| Formula | Space group | System | Method | Remark | Result |
|---|---|---|---|---|---|
| the reaction SiBrCl2* → SiBrCl* + Cl* on Mo/Si-terminated tetragonal MoSi2(110) | - | - | r²SCAN+rVV10//rev-vdW-DF2 | not checked against measurements | reaction energy (each species adsorbed separately) -0.27 eV |
| oxidative addition reaction RhCl(PF3) + HF → RhHClF(PF3) in the gas phase | - | - | ωB97M-V//ωB97X-D3(BJ) | this method missed its lab check on activation energies | activation enthalpy at 298 K (from separated reactants, singlet path) 33.9 kJ/mol |
| α-AlF3 (11-20) | - | reaction Al* + F* + SiBr4(g) → AlBr* + SiFBr3(g) at a top Al atom (originally bonded to 5 F), in-plane supercell area: 1.39 nm2 | HSE06-D3(BJ)//r²SCAN+rVV10 | not checked against measurements | reaction energy of the ligand's uptake -0.26 eV |
| α-quartz silicon dioxide | P3221 | substitutional Mg on the Si site next to substitutional Hf on the Si site, charge -1, spin 1/2, about C1 symmetry, nucleus: Si with 4 O at 1.58 to 1.62 Å, 4.99 Å from the atom with the most spin | r²SCAN on HSE06 geometries | HSE06, which gave the structure, may spread the hole too far; the isotropic part lacks core polarization | isotropic ²⁹Si hyperfine coupling a -0.62 MHz; axial ²⁹Si hyperfine coupling b (A∥ = a + 2b) -0.25 MHz |
| Si3Ge (P-4m2) with Mn on 6.25% of the Ge sites (7.5×10²⁰ cm⁻³) | - | ordered alloy, periodic array of neutral dopants, at the undoped r2SCAN lattice, no spin-orbit coupling | r2SCAN | not checked against measurements; a negative gap means that bands overlap | theoretical gap between the doped cell's filled and empty bands (at the sampled k-points) -0.067 eV |
| excess hydrogen atom in a-Ta75Si25 | - | not ZPE-corrected, lowest-energy site of one cell, surrounding Ta atoms at 1.96, 1.96, 2.03 and 2.04 Å | RPBE on rescaled r²SCAN geometries | the same calculation in r2SCAN missed its lab check on diffusion barriers; a learned potential made the glass | solution energy at the most stable site (per atom, from H2 gas) -0.27 eV |
| aqueous [TaO(C2H4NO2)2(OH)2]⁻ | - | pentagonal bipyramidal, singlet, ligand bound by 2 amine N and 2 carboxyl O; ligand, in any protonation state: glycinate | ωB97M-V/SMD//B3LYP-D4 with no outer waters | - | intrinsic atomic orbital charge on Ta 1.83 e; mean intrinsic atomic orbital charge per glycinate ligand -0.42 e; intrinsic atomic orbital charge on the oxo ligand -0.88 e; mean intrinsic atomic orbital charge per hydroxide ligand -0.56 e; intrinsic atomic orbital charge on the most positive H 0.389 e |
| a-InGaZnO (In:Ga:Zn = 5:1:3) | - | O atom (bonded to 2 In and 2 Zn; to 3 In and 1 Zn without the defect; 1.59 Å from the defect) at an O vacancy with one H 3.7 Å away (charge +1; as H on metal; the missing O was bonded to 3 In and 1 Zn; the metals nearest to the vacant site are Zn at 1.6 Å, In at 2.1 Å, In at 2.6 Å, Zn at 3.0 Å and In at 3.0 Å) | LAK on r²SCAN geometries | such values missed their lab check; a learned potential made the glass | quadrupole coupling C_Q of ¹⁷O 3.78 MHz |
| amorphous In-Ga-Zn oxide (In:Ga:Zn = 3:1:2) | - | In atom (bonded to 4 O; to 5 O without the defect; 2.46 Å from the defect) at an O vacancy with one H 3.3 Å away (charge -1; as H on metal; the missing O was bonded to 3 In and 1 Zn; the metals nearest to the vacant site are In at 1.7 Å, In at 2.1 Å, In at 2.5 Å, In at 2.7 Å and Zn at 3.7 Å) | LAK on r²SCAN geometries | such values missed their lab check, which had only other elements; a learned potential made the glass; it may ionize in a larger cell; metals trap two of the electrons, and in HSE06 such forms are almost never as stable as charge +1 | quadrupole coupling C_Q of ¹¹⁵In -290 MHz |
| a-InGaZnO (In:Ga:Zn = 5:1:6) | - | In atom (bonded to 5 O; 2.24 Å from the defect) at an O vacancy (charge +2; the missing O was bonded to 1 In and 2 Zn; nearest metals In at 2.2 Å, Zn at 2.7 Å, Zn at 2.8 Å, Zn at 2.8 Å and Zn at 3.0 Å) | r2SCAN | such values missed their lab check, which had only other elements; a learned potential made the glass; includes a lasting rearrangement of the glass; the sign means little, as η is near 1 | quadrupole coupling C_Q of ¹¹⁵In 299 MHz; field-gradient asymmetry η 0.95 |
| monoclinic zirconium oxide | P21/c | substitutional Ni on the Zr site, total magnetic moment 2 μB for q = -2 and 1 μB for q = -3 | HSE06 | the host also self-traps holes; such energies were too low in their lab check | vertical emission energy if radiative (hole capture at charge -3) 3.62 eV |
| non-crystalline In-Ga oxide of metal composition In:Ga = 1:5 | - | O atom (of a hydroxyl; neighbours Ga at 1.86 Å (which has 4 O), Ga at 1.96 Å (5 O); H at 0.982 Å; 0.98 Å from the defect) at interstitial H (charge +1; as a hydroxyl; nearest metals Ga at 2.3 Å, Ga at 2.4 Å, Ga at 2.5 Å, Ga at 2.8 Å and Ga at 3.4 Å), broadening width 1 eV, energies corrected to reproduce the experimental peak in ZnO | r²SCAN with half a core hole | not checked against measurements; a learned potential made the glass; includes a lasting rearrangement of the glass | peak cross-section of the O K-edge absorption (1st of 2 peaks) 1.12 Mb; peak cross-section of the O K-edge absorption (2nd of 2 peaks) 1.18 Mb |
| niobium trialuminide | I4/mmm | vacancy-assisted Ge migration, substituting for Al, as a complex with a vacant Al site | optB86b-vdW on r²SCAN geometries | not checked against measurements | solute-vacancy binding energy (positive if they attract) 0.36 eV |
| MoHCp(CO)3 adsorbed on Mo(110) precovered with 9.1 NH per nm² | - | 1.75 nm² cell | rev-vdW-DF2 | an adsorbed state may be short-lived; it may split as it lands; the layer has a lower arrangement that the search missed | net Bader charge on the adsorbate -2.68 e; work function change on adsorption 0.10 eV; highest harmonic wavenumber of the adsorbate 3160 cm-1 |
| reaction [Y(C2H6O7P2)(H2O)7]⁺ ⇌ [Y(C2H5O7P2)(H2O)6] + H2O + H⁺ in aqueous solution | - | ligand, in any protonation state: 1-hydroxyethane-1,1-diphosphonate | PBE0-D3(BJ)/SMD//B3LYP-D4 with no outer waters and a literature proton hydration energy | the same calculation in ωB97M-V/SMD missed its lab check; the method's mean absolute error on like measurements is 4.1 log units | pKa at 25 °C 4.0 |
| hydroxylated α-Al2O3(0001) substrate with 5.1 × 10¹⁴ terminal and 5.1 × 10¹⁴ bridging OH groups per cm² | - | surface O atom (bonded to 3 Al; 2.5 Å below the adsorbate-free surface's top heavy atom) beside intact adsorbed aniline, adsorption density 0.73 nm⁻² | r²SCAN+rVV10 | at best metastable, as a reacted form is lower; a bond of the surface opens | shortest bond length O-Al 1.73 Å; longest bond length O-Al 1.83 Å |
| 4H-SiC | P63mc | As on Si's site next to Mg on Si's site, 4H polytype, charge 0, spin 1/2, on the quasi-cubic site of Si and the quasi-cubic site of Si, about C1 symmetry, nucleus: Si with 4 C at 1.85 to 1.89 Å, 1.85 Å from the atom with the most spin, the lower in isotropic coupling's size of 2 such | HSE06 | - | net spin on the atom (in its Voronoi cell) 0.003 electrons; net s spin on the atom (in its PAW sphere) -0.003 electrons; net p spin on the atom (in its PAW sphere) -0.007 electrons; net d spin on the atom (in its PAW sphere) 0.010 electrons |
| (001) surface of monoclinic HfO2, hydroxylated with 7.6 bridging OH per nm² | - | reaction O-H* + O-AlMe2* → (O)2AlMe* + CH4 (later ligand exchange; following O-H* + AlMe3 → O-AlMe2* + CH4; the grafted Al is bonded to two O and one OH of the surface), computational cell spanning 1.06 nm^2 | transition-state theory on RPBE//r²SCAN+rVV10 | r2SCAN+rVV10 missed its lab check on barriers | log10 of the rate constant of crossing the barrier in s⁻¹ (100 °C) 6.4; log10 of the rate constant of crossing the barrier in s⁻¹ (200 °C) 7.7; log10 of the rate constant of crossing the barrier in s⁻¹ (300 °C) 8.6; log10 of the rate constant of crossing the barrier in s⁻¹ (400 °C) 9.2 |
| a Si dangling bond (backed by three Si) with Sb in place of the Si near the interface of SiO2 on Si0.75Ge0.25(001) strained to Si | - | 0.8 Å into the Si0.75Ge0.25 from interface 2 | HISS | one site in one model; not checked against measurements | passivation reaction energy (negative if exothermic) exchanging atoms with rhombohedral Sb and Si (Fermi level at mid-gap of Si0.75Ge0.25) -1.14 eV |
| interstitial O near the a-Al2O3/a-In3GaZn2O8 interface | - | 1.4 Å into the amorphous Al2O3 layer from interface #2, charge-+2 geometry bonded to 1 Al + 2 O, charge--2 geometry bonded to 3 Al + 1 In | TASK | one site in one model; one charge is only metastable; the same calculation in HSE06 missed its lab check | transition level above valence band of amorphous In3GaZn2O8 (+2/+1) -1.44 eV |
| H substituting for one Si atom 2.1 Å beneath the Ru/Si-terminated (110) surface of CsCl-type RuSi | - | H against the vacancy wall, formation of the vacancy counted | r²SCAN+rVV10 on rescaled rev-vdW-DF2 geometries | the same calculation in rev-vdW-DF2 missed its lab check on pure metals | substitution energy (H taken from gaseous ½ H2, Si returned to solid Si) 1.95 eV; segregation energy (from the like site 4.2 Å deep, negative if this site is favored) 0.12 eV |
| phosphosilicate glass with one P to eight Si (modelled as Si32P4O74) | - | reaction P-O + HBr → P-Br + H-O of one molecule with one P-O bond, at one 1.6 Å bond picked for a low transition state, with the attacked P bonded to 4 O, and the leaving O to 2 P at an angle of 133° to the bond | PBE0-D3(BJ) on r²SCAN+rVV10 geometries | not checked against measurements; the glass is a bond-switching model | energy of the molecule beside the bond before it reacts (relative to the free gas and the empty glass) -0.04 eV |
| gas-phase protolysis Ru(MeCp)2 + HCl → Ru(MeCp)Cl + MeCpH | - | MeCpH: 1-methylcyclopentadiene | PW6B95-D3(BJ)//ωB97X-D3(BJ) | the same calculation in ωB97M-V missed its lab check on transition metals' reaction enthalpies | reaction enthalpy at 298 K 191.9 kJ/mol |
| bare Ir(111) | - | W atom (bonded to 6 Cl, and to Ir of the surface) of intact adsorbed WCl6, coverage 0.98 per nm² | PBEsol ΔSCF on r²SCAN+rVV10 geometries | its lab check passed, but had no case like this; its calibration, in a metal, may not carry over; at best metastable, as a reacted form is lower; less sure for a transition metal in a compound | core-level W 4f7/2 binding energy (from the Fermi level, calibrated to one measured line) 32.97 eV |
| gas-phase ligand exchange Hf(N(CH3)2)3Cp + SiH2Cl2 → Hf(N(CH3)2)2CpCl + SiH2ClN(CH3)2 | - | - | transition-state theory with Eckart tunneling on ωB97M-V//ωB97X-D3(BJ) | not checked against measurements; overstated, as the saddle lies below the reactants | log10 of the reaction probability per collision (100 °C, high-pressure limit) -8.5; log10 of the reaction probability per collision (200 °C, high-pressure limit) -8.5; log10 of the reaction probability per collision (300 °C, high-pressure limit) -8.4; log10 of the reaction probability per collision (400 °C, high-pressure limit) -8.3 |
| two α-In2Se3-type In2S3 layers, the upper one fourfold side up and the lower one fourfold side down, sliding from AbBcA BaCcB to AbBcA CbAaC stacking | - | under +4% biaxial strain, stacking listed bottom to top, anions in uppercase | rev-vdW-DF2 | not checked against measurements | energy of a shear domain wall (Frenkel-Kontorova model) 0.759 eV/nm; energy of a tensile domain wall (Frenkel-Kontorova model) 1.342 eV/nm; width of a tensile domain wall (Frenkel-Kontorova model) 4.81 nm |
| interstitial N at the coincidence interface of C54 TiSi2(001) with Si-terminated 3C-SiC(111) | - | one solute atom per 0.59 nm², matched at 3:7 surface cells, rotated by 10.7°, SiC strained by 1.6% and 1%, with a the shortest axis and c the longest | r2SCAN | this method missed its lab check; an idealized interface, with no sites tried inside the SiC; may depend strongly on the coverage | Rice-Wang change in the work of separation per solute atom (negative if embrittling) (solute on the TiSi2 fracture surface) 0.20 eV; change in the work of separation per area (solute on the TiSi2 fracture surface) 0.05 J/m² |
| a free-standing (101) film of 6 cation layers cut from tetragonal (P42/nmc) ZrO2 | - | indexed on a 3.6 × 3.6 × 5.2 Å cell, bare, doped with 1 Ba for Zr and 1 O vacancy per 45 Å² cell, dopants in the second cation layer | LDA on r²SCAN+rVV10 geometries | the same calculation in r2SCAN+rVV10 missed its lab check; includes the doped film's leaving its phase with the dopants in the middle | segregation energy from the film's middle (negative if favorable) -0.652 eV per Ba |
| ordered Ga0.25Al0.75P | P-43m | substitutional Ca on the Ga site, ordered compound, μi set to the pure elements | HSE06 | not checked against measurements | formation energy with Fermi level in mid gap 0.71 eV; most stable charge with Fermi level in mid gap -1 e; formation energy with Fermi level at valence band top (charge -1) 1.86 eV |
| HfZrO4 | Pc | Y on Zr's site next to a vacancy of O, polar orthorhombic phase, Hf and Zr in alternate (001) planes, charge 0, spin 1/2, on the O site with 1 Hf and 2 Zr at a mean 2.11 Å, about C1 symmetry, nucleus: Zr with 6 O at 2.01 to 2.25 Å, 3.59 Å from the atom with the most spin | PBEsol on HSE06 geometries | the isotropic part is numerically unsure by about 3 MHz; the isotropic part lacks core polarization | isotropic ⁹¹Zr hyperfine coupling a -38.7 MHz |
| C | Fd-3m | Sn on C's site next to a vacancy of C, charge -1, spin 1/2, about C2h symmetry, nucleus: C with 4 C at 1.52 to 1.56 Å, 1.52 Å from the atom with the most spin, mean of 4 alike | HSE06 | - | principal ¹³C hyperfine value (smallest in size) -5.98 MHz; principal ¹³C hyperfine value (middle in size) -9.39 MHz; principal ¹³C hyperfine value (largest in size) -10.4 MHz; core-polarization part of the isotropic ¹³C hyperfine coupling -0.52 MHz |
| N_O-H complex near the a-SiO2/a-InGaZnO4 interface | - | 3.0 Å into the a-InGaZnO4 from interface 1 | TASK | one site in one model; a metastable level in HSE06; the glass itself may hold the carrier; the passivant doesn't stay bonded at the defect; includes a wider rearrangement of the stack; the same calculation in HSE06 missed its lab check | transition level above valence band of amorphous InGaZnO4 (+2/+1) 0.69 eV |